compound; symmetry; theory; bulk elastic modulus [GPa]
PtNiFe; Imm2; DFT (r2SCAN); 216
Nb2Hf2Ba3KO12; P-4m2; r2SCAN+rVV10; 184
TiLi2S3; R-3; DFT (r2SCAN); 56
MgGaON; Pca21; DFT (r2SCAN); 154
Ga2InRu; P-42_1m; r2SCAN+rVV10; 117
CaLi2As; R3m; DFT (r2SCAN); 35
Ta5Se8; C2/m; r2SCAN+rVV10; 70
IrRuBaB2; I-4m2; DFT (r2SCAN); 97
Hf12MgLi3N16; Immm; DFT (r2SCAN); 244
NdO2H2F; P2_1/m; r2SCAN+rVV10; 73
ScIn4S7; C2/m; r2SCAN+rVV10; 53
zirconium(II) bromide; P6_3/mmc; r2SCAN+D4; 31
NiTiSb; P6_3mc; r2SCAN+rVV10; 135
Y2Ba3Ge2Se4; R-3m; r2SCAN+rVV10; 53
ZnCu3Mg2; P6_3/mmc; DFT-PBEsol; 99
Cu2SeS; R3m; r2SCAN+rVV10; 77
lithium permanganate; Cmcm; DFT (r2SCAN); 32
CuAu-ordered InAlAs2; P-4m2; r2SCAN+rVV10; 69
Be2PoTe; R3m; r2SCAN+rVV10; 56
Sn(C2H6)(HF)2F2·2H2O; P1; r2SCAN+rVV10; 11
ZnAuRb; P-3m1; DFT (LDA); 31
TcZnO3; R3c; DFT (r2SCAN); 219
TcW2Ti; Pmma; DFT (r2SCAN); 260
AlNbTi2C2; P6_3/mmc; DFT-PBEsol; 174